Computed values

compound	symmetry	theory	result
TlGa₂Al₃As₆	P3m1	PET-OMat-S (machine-learned potential)	shear modulus (Hill average) 31.45 GPa; Young's modulus (Hill average) 80.13 GPa; elastic constant C11 105.7 GPa; elastic constant C12 39.24 GPa; elastic constant C13 29.28 GPa; elastic constant C33 124.4 GPa
Ba₄RhAsBrCl	P2/m	PET-MAD-S 1.6 (machine-learned potential)	shear modulus (Hill average) 15.95 GPa; Young's modulus (Hill average) 40.28 GPa; highest zone-centre vibration of the computed cell 152.5 cm⁻¹; Poisson's ratio (Hill average) 0.262; longitudinal speed of sound in a polycrystal 3.178 km/s; transverse speed of sound in a polycrystal 1.804 km/s